Computed values

RPA@r2SCAN run on CrMoP₂ [P3̄m1] finished: total energy with respect to the P6̄m2 configuration with 12% unlike-atom pairs = -3.720 meV/atom